Computed values

formula  symmetry  system  theory  remark  result
wurtzite AlN  P63mc  Be on Al's site next to a vacancy of N, charge +1, spin 1/2, about Cs symmetry, nucleus: N with 4 Al at 1.85 to 1.91 Å, 1.85 Å from the atom with the most spin, mean of 2 alike  HSE  -  isotropic part of the nitrogen-14 hyperfine tensor 5.68 MHz; axial part b of the ¹⁴N hyperfine interaction (A∥ = a_iso + 2b) 1.47 MHz; ¹⁴N NQCC 0.49 MHz; electric field gradient asymmetry parameter 0.24; atomic spin population (Voronoi partitioning) 0.027 electrons; l = 0 projected spin population in the atom's PAW sphere 0.002 electrons
beta-Si3N4  -  carbon-titanium pair (C_{Si}–Ti_{Si}), charge -3, spin 1/2, about C1 symmetry, nucleus: N with 2 Si at 1.67 Å and 1 Ti at 2.04 Å, 2.04 Å from the atom with the most spin  r2SCAN on HSE06 geometries  in a test radical the isotropic part was over 25% off the all-electron value  isotropic part of the nitrogen-14 hyperfine tensor -2.89 MHz; axial part b of the ¹⁴N hyperfine interaction (A∥ = a_iso + 2b) -0.55 MHz
wurtzite GaN  -  arsenic-scandium pair (As_{N}–Sc_{Ga}), charge +2, spin 1, about Cs symmetry, nucleus: N with 4 Ga at 1.91 to 1.97 Å, 3.23 Å from the atom with the most spin, mean of 4 alike  HSE  -  isotropic part of the nitrogen-14 hyperfine tensor 3.59 MHz; axial part b of the ¹⁴N hyperfine interaction (A∥ = a_iso + 2b) 2.66 MHz; ¹⁴N NQCC -0.49 MHz; electric field gradient asymmetry parameter 0.77; atomic spin population (Voronoi partitioning) 0.100 electrons; l = 0 projected spin population in the atom's PAW sphere 0.004 electrons
h-BN  P6_3/mmc, no. 194  aluminum-silicon pair (Al_{B}–Si_{B}), at the measured lattice, charge 0, spin 1/2, about C1 symmetry, nucleus: N with 3 B at 1.44 to 1.45 Å, 3.76 Å from the atom with the most spin  DD-PBE0 on HSE06 geometries  -  isotropic part of the nitrogen-14 hyperfine tensor 2.67 MHz; axial part b of the ¹⁴N hyperfine interaction (A∥ = a_iso + 2b) 0.52 MHz; ¹⁴N NQCC -0.10 MHz; atomic spin population (Voronoi partitioning) 0.014 electrons